Computed values

crystal	space group	system	functional	share of the lattice thermal conductivity that is tunnelling between modes at 300 K by the Boltzmann equation in r2SCAN, with one element's mass changed [%]	share of the heat-carrying phonons' scattering that is by four-phonon collisions at 300 K by the Boltzmann equation in r2SCAN, with one element's mass changed [%]	free path beyond which half of the heat is carried at 300 K by the Boltzmann equation in r2SCAN, with one element's mass changed [nm]	lattice thermal conductivity along a at 300 K by the Boltzmann equation in r2SCAN, with one element's mass changed [W/(m K)]	lattice thermal conductivity along b at 300 K by the Boltzmann equation in r2SCAN, with one element's mass changed [W/(m K)]	lattice thermal conductivity along c at 300 K by the Boltzmann equation in r2SCAN, with one element's mass changed [W/(m K)]
Nd2Pt2O7	Fd-3m	temperature: 300, mass of: Pt, mass: 118.7	Boltzmann equation in r²SCAN, with Pt's mass set to 118.7	4.00	7.0	172.8	13.68	13.68	13.68
monazite-type BiPO4	P21/c	temperature: 300, mass of: Bi, mass: 138.9	Boltzmann equation in r²SCAN, with Bi's mass set to 138.9	30.76	14.2	3.0	1.81	1.41	1.66
BaSr₃Zr₄O₁₂ (barium strontium zirconium oxide)	No. 6	temperature: 300, mass of: Ba, mass: 87.6	Boltzmann equation in r²SCAN, with Ba's mass set to 87.6	27.93	14.3	10.0	2.74	2.40	2.68
BaMg2Sb2	P-3m1	temperature: 300, mass of: Ba, mass: 24.3	Boltzmann equation in r²SCAN+rVV10, with Ba's mass set to 24.3	1.42	5.8	51.7	7.00	7.00	5.40
MgZnO₂ (magnesium zinc oxide)	No. 33	temperature: 300, grain: 20, mass of: Mg, mass: 65.4	Boltzmann equation in r²SCAN, with Mg's mass set to 65.4	0.91	8.1	123.1	41.28	40.02	44.95
Ga₄GeSb₂Te	No. 121	temperature: 300, mass of: Te, mass: 79.0	Boltzmann equation in r²SCAN+rVV10, with Te's mass set to 79	0.73	11.0	132.4	13.52	13.52	12.07
AgCd₂GaSe₂S₂	No. 8	temperature: 300, mass of: Ag, mass: 63.5	Boltzmann equation in r²SCAN+rVV10, with Ag's mass set to 63.5	9.88	30.2	14.3	0.89	1.38	1.11
Al4SiO8	C2/m	temperature: 300, mass of: Si, mass: 47.9	Boltzmann equation in r²SCAN, with Si's mass set to 47.9	2.00	3.0	46.4	14.98	36.51	20.27